Calculated properties

| compound | symmetry | theory | remark | alloy formation enthalpy from the R3m parent compounds Cd2Hg3S2Te3 and Zn2Hg3S2Te3 [meV per atom] |
|---|---|---|---|---|
| Zn3CdHg6S4Te6 | Pm | hybrid DFT (HSE06) | doubtful: it includes the strain energy of another functional's geometry | 10.80 |